DFT results

[PBEsol] AgCo₃NbNi [R3m]: mean density of states in a window of roughly ±0.4 eV centred on EF = 1.112 states/eV per atom, spin polarisation in the vicinity of the Fermi level = -39.93 %, G_Hill = 103.1 GPa, E_VRH = 267.4 GPa, maximum zone-centre phonon frequency ω_max of the modelled cell = 394.8 cm⁻¹, maximum atom-resolved spin moment = 0.872 μ_B
[HSE06] Au: mean density of states in a window of roughly ±0.4 eV centred on EF = 0.270 states/eV per atom
[TM] MoTa₁₀W [C2/m]: mean density of states in a window of roughly ±0.4 eV centred on EF = 1.132 states/eV per atom
[PBEsol] CrSe₂ [Pa3̄]: mean density of states in a window of roughly ±0.4 eV centred on EF = 0.441 states/eV per atom, spin polarisation in the vicinity of the Fermi level = -23.73 %, maximum atom-resolved spin moment = 2.367 μ_B
[HSE12s] CNbV [I4̄2d]: mean density of states in a window of roughly ±0.4 eV centred on EF = 0.464 states/eV per atom
[r2SCAN] Hf3TaAl2 [P-3m1]: mean density of states in a window of roughly ±0.4 eV centred on EF = 0.738 states/eV per atom, maximum zone-centre phonon frequency ω_max of the modelled cell = 318.1 cm⁻¹
[r²SCAN+SOC] TiIrPt2 [P4/mmm]: mean density of states in a window of roughly ±0.4 eV centred on EF = 0.495 states/eV per atom
[r²SCAN+rVV10] Mo₃S₇SnTe [P3m1], under uniaxial strain of -0.5% in the [11̄00] direction: mean density of states in a window of roughly ±0.4 eV centred on EF = 0.079 states/eV per atom